Computed values

Calculations on In3Ga2AsSb4 (No. 160) with PET-MAD-S 1.6 (machine-learned potential) yield a shear modulus (Hill average) of 24.29 GPa, a Young's modulus (Hill average) of 62.06 GPa, an elastic constant C11 of 82.29 GPa, an elastic constant C12 of 29.03 GPa, an elastic constant C13 of 25.79 GPa and an elastic constant C33 of 93.05 GPa.
With DFT (LDA), we obtain for PtRh (No. 166) a density of states within about 0.2 eV of the Fermi level of 1.624 states/eV per atom and a mean Fermi velocity of 4.400 10⁵ m/s.